DFT results

Co3Ga (Fm-3m) / PBEsol (remark: doubtful) / ρ: 9.273 g/cm3 / average nearest-neighbor distance ⟨d$_{NN}$⟩: 2.429 Å / a: 5.610 Å / ⟨d$_{NN}$⟩ (Co site, 8-fold coordination): 2.429 Å
ReAlPb (I4mm) / PBEsol / C$_{44}$: 113.0 GPa / VRH Poisson's ratio: 0.222 / polycrystalline P-wave velocity: 4.469 km s⁻¹ / polycrystalline shear wave velocity: 2.673 km s⁻¹ / θ$_{D}$ from elastic constants: 339.7 K
C49 TiSi$_{2}$ (Cmcm, #63), +1.5% uniaxial strain along [001] / PET-OMat-S (machine-learned potential) (remark: without LO-TO splitting) / ω$_{max}$(Γ): 438 1/cm
RbCdP (P6$_{3}$/mmc, #194) / PBEsol / average volume per atom: 29.3 A^3/atom
AgHgPSe$_{4}$ (Pc, #7) / r2SCAN / calculated band-gap energy: 1.27 eV
CaAu$_{2}$In (Fm$\bar{3}$m, #225) / HSE06 (remark: doubtful: it includes the strain energy of another functional's geometry) / formation enthalpy: -0.58 eV/atom
Cr$_{2}$MoIr$_{6}$Zn$_{3}$ (Cmmm, #65) / r2SCAN / average volume per atom: 13.6 A^3/atom
Cs$_{2}$TiBr$_{4}$Cl$_{2}$ (I4/mmm, #139), on the lattice of Rb2TiBr4Cl2 / HSE12s / calculated band-gap energy: 2.82 eV
TaAlF$_{6}$ (Fm$\bar{3}$m, #225) / SevenNet-l3i5 (machine-learned potential) / average volume per atom: 24.8 A^3/atom
VAu (P4/nmm), at 8 GPa / MACE-MPA-0 (machine-learned potential) (remark: without LO-TO splitting) / ω$_{max}$(Γ): 191 1/cm
Ti3InN2 (P63/mmc) / PBEsol / formation enthalpy: -1.45 eV/atom
Fe$_{6}$Pt$_{4}$NiPd (I4/mmm, #139) / r2SCAN / ρ: 13.15 g/cm3 / average nearest-neighbor distance ⟨d$_{NN}$⟩: 2.645 Å / a: 3.817 Å / length of lattice vector c: 22.20 Å / average distance d$_{avg}$ from Pd to the 12 nearest atoms: 2.641 Å / average distance d$_{avg}$ from Ni to the 12 nearest atoms: 2.641 Å